[r2SCAN+D3(BJ)] C6H10O3 (P32), at 2 GPa: lowest Γ-point phonon frequency excluding acoustic modes (imaginary reported as negative) = 41.85 cm^-1
[PET-OMat-S (machine-learned potential)] NiCoSe3 (Cmc2_1, #36): lowest Γ-point phonon frequency excluding acoustic modes (imaginary reported as negative) = 60.43 cm^-1
[PET-MAD-S 1.6+D3(BJ) (machine-learned potential)] ZrSnPtS6 (P3m1, #156): lowest Γ-point phonon frequency excluding acoustic modes (imaginary reported as negative) = 28.03 cm^-1
[SevenNet-l3i5 (machine-learned potential)] Mn4Pt2ZnCu (C222, #21): lowest Γ-point phonon frequency excluding acoustic modes (imaginary reported as negative) = -38.74 cm^-1